Task: estimate the DFT-r2SCAN result for OsNaK₂O₆ in Imm2.
Answer: calculated band gap E_g 1.4 eV

Q: What does DFT-r2SCAN give for Fe3Co3Ge2 in Pn-3m?
A: The calculated band gap E_g is 0.0 eV.

Task: estimate the DFT-r2SCAN result for IrZnLi₄O₆ in C2/m.
Answer: calculated band gap E_g 0.5 eV

Q: What does r²SCAN+U give for FeTiO(PO4) in C2/m?
A: The calculated band gap E_g is 1.4 eV.

Q: What does DD-r²SCANH give for CaMgF4 in I41/a?
A: The calculated band gap E_g is 13.1 eV.

Q: What does DFT-HSE06 give for BaCaC₂O₆ in R3̄m?
A: The calculated band gap E_g is 5.9 eV.

Task: estimate the DFT-r2SCAN result for MoTiB₈ in Pmmm.
Answer: calculated band gap E_g 0.0 eV

Task: estimate the DFT-HSE06 result for CsAsF₆ in R3̄.
Answer: calculated band gap E_g 8.4 eV

Task: estimate the r²SCAN+U+rVV10 result for TiInBr₃ in C2/m.
Answer: calculated band gap E_g 1.3 eV

Task: estimate the r²SCANh result for Li3FeO4 in P2/c.
Answer: calculated band gap E_g 2.6 eV

Task: estimate the DFT-r2SCAN result for Dy₈Ge₅C₂ in I4̄ (remark: 4f levels left out).
Answer: calculated band gap E_g 0.0 eV

Q: What does r²SCAN+U give for MnBF₅ in C2/c?
A: The calculated band gap E_g is 5.0 eV.